DFT results

* Zr2Rh2Ga (space group Immm): DFT (r2SCAN) free-carrier plasma frequency 4.29 eV, Fermi velocity vF (rms) 4.04 ×10⁵ m/s, interconnect figure of merit ρλ 12.2 ×10⁻¹⁶ Ω m², smallest intraband plasma frequency 3.21 eV, plasma frequency along the direction where it is highest 5.18 eV, ρ0λ along the best axis 9.20 ×10⁻¹⁶ Ω m²